| Formula | Space group | Theory | Remark | Net moment [μB per atom] |
|---|---|---|---|---|
| O3-NaTiO2 | - | r2SCAN | the magnetic order is undecided | 0.2 |
| tetragonal Fe3Pd4Cu | No. 123 | r2SCAN | - | 1.4 |
| orthorhombic LiPbCl3 | No. 63 | r²SCAN+rVV10 | - | 0.0 |
| tetragonal Fe4Si | No. 87 | r2SCAN | - | 2.0 |